Calculated properties

Within r2SCAN, Tc on Cd's site in zinc-blende CdTe (F-43m) (net spin 4 μB at charge +1 and 5 μB at charge 0) (remark: the spin is unsure; such barriers missed their lab check, and real ones can be far lower) is found to have a classical e⁻ capture barrier (CCD curve crossing, q_initial = +1) of 0.41 eV.

Hf on Mg's site in MgO (Fm-3m) (net spin 0 μB at charge +2 and 1 μB at charge +1) was studied in HSE06 (remark: from an extrapolated curve; such barriers missed their lab check, and real ones can be far lower), where its classical e⁻ capture barrier (CCD curve crossing, q_initial = +2) equals 0.02 eV and its Marcus barrier height for electron trapping at the defect with charge +2 equals 0.02 eV.

A Fe substitutional on Ga in zinc-blende GaAs (total spin moment of 5 μB in the 0 charge state and 4 μB in the -1 charge state) was studied in DD-r2SCAN (remark: such barriers missed their lab check, and real ones can be far lower), where its classical e⁻ capture barrier (CCD curve crossing, q_initial = 0) equals 1.60 eV, its Marcus barrier height for electron trapping at the defect with charge 0 equals 1.70 eV, its classical barrier to hole trapping by the defect in charge state -1, from configuration-coordinate curves equals 0.88 eV and its non-radiative hole-capture barrier by Marcus theory, starting from charge state -1 equals 0.79 eV.

A defect pair of a H interstitial and a Ba substitutional on Hf in monoclinic HfO2 (total spin moment of 1 μB in the -2 charge state and 0 μB in the -3 charge state) was studied in DD-r2SCAN (remark: one charge is never the lowest (negative U); from an extrapolated curve; such barriers missed their lab check, and real ones can be far lower), where its classical e⁻ capture barrier (CCD curve crossing, q_initial = -2) equals 0.23 eV.

A defect pair of a missing C atom and a vanadium substitutional on Si in 4H-SiC (hexagonal (h) C site and quasicubic (k) Si site, spin moment 1 μB (q = +2) and 2 μB (q = +1), metastable at q = +1) was studied in DD-r2SCAN (remark: such barriers missed their lab check, and real ones can be far lower), where its classical barrier to hole trapping by the defect in charge state +1, from configuration-coordinate curves equals 0.01 eV and its non-radiative hole-capture barrier by Marcus theory, starting from charge state +1 equals 0.01 eV.

Within HISS, a Sn substitutional on Y in bixbyite Y2O3 (Y site with 6 O ligands, mean bond length 2.28 Å, net spin moment 1 μB when the charge is -2 and 0 μB when it is -3) (remark: one charge is never the lowest (negative U); such barriers missed their lab check, and real ones can be far lower) is found to have a classical e⁻ capture barrier (CCD curve crossing, q_initial = -2) of 0.06 eV and a Marcus barrier height for electron trapping at the defect with charge -2 of 0.06 eV.

Within r2SCAN, F on O's site next to Sn on Si's site in alpha-quartz SiO2 (P3221) (net spin 1 μB at charge 0 and 0 μB at charge -1, in a metastable form at charge 0) (remark: it has rearranged away from the named sites; one vibration describes it poorly; such barriers missed their lab check, and real ones can be far lower) is found to have a classical e⁻ capture barrier (CCD curve crossing, q_initial = 0) of 0.88 eV, a Marcus barrier height for electron trapping at the defect with charge 0 of 0.57 eV, a classical barrier to hole trapping by the defect in charge state -1, from configuration-coordinate curves of 1.85 eV and a non-radiative hole-capture barrier by Marcus theory, starting from charge state -1 of 0.71 eV.

A Cu substitutional on Zr in m-ZrO2 (total spin moment of 1 μB in the 0 charge state and 0 μB in the -1 charge state) was studied in DD-r2SCAN (remark: the spin is unsure; a lower electronic state was found; from an extrapolated curve; such barriers missed their lab check, and real ones can be far lower), where its classical e⁻ capture barrier (CCD curve crossing, q_initial = 0) equals 2.07 eV.

Within HISS, a defect pair of a Si-on-N antisite defect and a Mg substitutional on Si in β-Si3N4 (N site with 3 Si ligands, mean bond length 1.73 Å, net spin moment 0 μB when the charge is +1 and 1 μB when it is 0) (remark: from an extrapolated curve; such barriers missed their lab check, and real ones can be far lower) is found to have a classical e⁻ capture barrier (CCD curve crossing, q_initial = +1) of 1.29 eV.

As on O's site in α-Al2O3 (R-3c) (net spin 0 μB at charge +1 and 1 μB at charge 0) was studied in r2SCAN (remark: a lower electronic state was found; one vibration describes it poorly; such barriers missed their lab check, and real ones can be far lower), where its classical e⁻ capture barrier (CCD curve crossing, q_initial = +1) equals 0.59 eV and its Marcus barrier height for electron trapping at the defect with charge +1 equals 0.65 eV.

A Zr substitutional on Sc in bixbyite Sc2O3 (Sc site with 6 O ligands, mean bond length 2.12 Å, net spin moment 0 μB when the charge is +1 and 1 μB when it is 0) was studied in HISS (remark: one charge is never the lowest (negative U); from an extrapolated curve; such barriers missed their lab check, and real ones can be far lower), where its classical e⁻ capture barrier (CCD curve crossing, q_initial = +1) equals 0.07 eV and its Marcus barrier height for electron trapping at the defect with charge +1 equals 0.08 eV.

Interstitial N in c-BN (total spin moment of 1 μB in the 0 charge state and 0 μB in the -1 charge state) was studied in HSE06 (remark: the carrier changes its orbital on the way; such barriers missed their lab check, and real ones can be far lower), where its classical e⁻ capture barrier (CCD curve crossing, q_initial = 0) equals 1.08 eV, its Marcus barrier height for electron trapping at the defect with charge 0 equals 1.11 eV and its non-radiative hole-capture barrier by Marcus theory, starting from charge state -1 equals 2.48 eV.

A Ti substitutional on Hf in ordered Hf0.5Zr0.5O2 (Pc) (total spin moment of 1 μB in the +1 charge state and 0 μB in the 0 charge state) was studied in HSE06 (remark: the same atoms are lower as another defect; such barriers missed their lab check, and real ones can be far lower), where its classical e⁻ capture barrier (CCD curve crossing, q_initial = +1) equals 1.78 eV.

Within HISS, a defect pair of a Mn substitutional on Ga and a F substitutional on N in wurtzite GaN (total spin moment of 4 μB in the 0 charge state and 5 μB in the -1 charge state) (remark: one charge is never the lowest (negative U); may be a broken-symmetry spin state; it has rearranged away from the named sites; such barriers missed their lab check, and real ones can be far lower) is found to have a classical e⁻ capture barrier (CCD curve crossing, q_initial = 0) of 0.08 eV, a Marcus barrier height for electron trapping at the defect with charge 0 of 0.08 eV and a non-radiative hole-capture barrier by Marcus theory, starting from charge state -1 of 0.93 eV.

A C substitutional on O in rutile SnO2 (total spin moment of 0 μB in the +6 charge state and 1 μB in the +5 charge state) was studied in DD-r2SCAN (remark: it has rearranged away from the named sites; the same atoms are lower as another defect; one charge is never the lowest (negative U); an unsure charge correction; such barriers missed their lab check, and real ones can be far lower), where its classical barrier to hole trapping by the defect in charge state +5, from configuration-coordinate curves equals 0.18 eV.

Within HSE06, Fe on Al's site in wurtzite AlN (P63mc) (net spin 5 μB at charge 0 and 4 μB at charge -1) (remark: such barriers missed their lab check, and real ones can be far lower) is found to have a classical e⁻ capture barrier (CCD curve crossing, q_initial = 0) of 1.00 eV and a Marcus barrier height for electron trapping at the defect with charge 0 of 0.88 eV.

Within DD-r2SCAN, a Re substitutional on Ti in rutile (TiO2) (total spin moment of 1 μB in the +2 charge state and 2 μB in the +1 charge state, with a metastable structure in the +1 charge state) (remark: depends on the cell's size; from an extrapolated curve; such barriers missed their lab check, and real ones can be far lower) is found to have a classical e⁻ capture barrier (CCD curve crossing, q_initial = +2) of 0.08 eV.

Within DD-r2SCAN, a defect pair of a missing Zn atom and a W substitutional on In in InGaZnO4 (P2/m) (ordered-cation cell, In site, coordination number 6 (O), d_avg = 2.19 Å, M = 1 μB (q = +2), M = 0 μB (q = +1)) (remark: the carrier changes its orbital on the way; from an extrapolated curve; such barriers missed their lab check, and real ones can be far lower) is found to have a classical barrier to hole trapping by the defect in charge state +1, from configuration-coordinate curves of 0.02 eV.

An Ir substitutional on In in bixbyite In2O3 (In site with 6 O ligands, mean bond length 2.18 Å, net spin moment 3 μB when the charge is +3 and 2 μB when it is +2) was studied in r2SCAN (remark: one charge would lose its carrier to a band; the host also self-traps holes; such barriers missed their lab check, and real ones can be far lower), where its classical barrier to hole trapping by the defect in charge state +2, from configuration-coordinate curves equals 0.15 eV and its non-radiative hole-capture barrier by Marcus theory, starting from charge state +2 equals 0.15 eV.

A defect pair of a H interstitial and a C substitutional on O in monoclinic Ga2O3 (at the O site with 3 Ga neighbors (average distance 1.91 Å), spin moment 0 μB in the +3 charge state and 1 μB in the +2 charge state, with the +3 charge state in a metastable structure) was studied in r2SCAN (remark: it has rearranged away from the named sites; one charge is never the lowest (negative U); one vibration describes it poorly; the host also self-traps holes; such barriers missed their lab check, and real ones can be far lower), where its classical barrier to hole trapping by the defect in charge state +2, from configuration-coordinate curves equals 0.09 eV.

Within DD-r2SCAN, Se at a substitutional site in C (Fd-3m) (total spin moment of 1 μB in the -1 charge state and 0 μB in the -2 charge state, with a metastable structure in the -1 charge state) (remark: such barriers missed their lab check, and real ones can be far lower) is found to have a classical e⁻ capture barrier (CCD curve crossing, q_initial = -1) of 0.04 eV and a Marcus barrier height for electron trapping at the defect with charge -1 of 0.01 eV.

A defect pair of interstitial Si and Bi at a substitutional site in diamond cubic Si (total spin moment of 1 μB in the 0 charge state and 0 μB in the -1 charge state) was studied in r2SCAN (remark: it has rearranged away from the named sites; such barriers missed their lab check, and real ones can be far lower), where its classical e⁻ capture barrier (CCD curve crossing, q_initial = 0) equals 0.08 eV and its Marcus barrier height for electron trapping at the defect with charge 0 equals 0.06 eV.

Within HISS, an Os substitutional on Zn in wurtzite ZnO (P6_3mc) (total spin moment of 2 μB in the +2 charge state and 3 μB in the +1 charge state, with a metastable structure in the +2 charge state) (remark: a lower electronic state was found; the spin is unsure; such barriers missed their lab check, and real ones can be far lower) is found to have a classical barrier to hole trapping by the defect in charge state +1, from configuration-coordinate curves of 0.41 eV.

Within HISS, a missing Ca atom in fluorite CaF2 (total spin moment of 0 μB in the 0 charge state and 1 μB in the -1 charge state) (remark: a lower electronic state was found; one vibration describes it poorly; such barriers missed their lab check, and real ones can be far lower) is found to have a classical barrier to hole trapping by the defect in charge state -1, from configuration-coordinate curves of 0.30 eV and a non-radiative hole-capture barrier by Marcus theory, starting from charge state -1 of 0.32 eV.

Sn on P's site in zinc-blende GaP (F-43m) (net spin 1 μB at charge 0 and 0 μB at charge -1) was studied in DD-r2SCAN (remark: from an extrapolated curve; such barriers missed their lab check, and real ones can be far lower), where its classical e⁻ capture barrier (CCD curve crossing, q_initial = 0) equals 1.99 eV and its classical barrier to hole trapping by the defect in charge state -1, from configuration-coordinate curves equals 0.34 eV.

Within r2SCAN, an Os substitutional on Ti in antiferrodistortive SrTiO3 (total spin moment of 1 μB in the +3 charge state and 2 μB in the +2 charge state) (remark: the carrier changes its orbital on the way; depends on the cell's size; may include a distortion of the host itself; from an extrapolated curve; such barriers missed their lab check, and real ones can be far lower) is found to have a classical e⁻ capture barrier (CCD curve crossing, q_initial = +3) of 0.27 eV.

Within HISS, a vacancy of Ge next to interstitial O in diamond-cubic Ge (Fd-3m) (net spin 0 μB at charge 0 and 1 μB at charge -1) (remark: from an extrapolated curve; such barriers missed their lab check, and real ones can be far lower) is found to have a classical barrier to hole trapping by the defect in charge state -1, from configuration-coordinate curves of 0.27 eV.

A Ti substitutional on La in hexagonal La2O3 (total spin moment of 1 μB in the 0 charge state and 0 μB in the -1 charge state, with a metastable structure in the 0 charge state) was studied in HISS (remark: the spin is unsure; a lower electronic state was found; one vibration describes it poorly; such barriers missed their lab check, and real ones can be far lower), where its classical e⁻ capture barrier (CCD curve crossing, q_initial = 0) equals 0.25 eV and its Marcus barrier height for electron trapping at the defect with charge 0 equals 0.13 eV.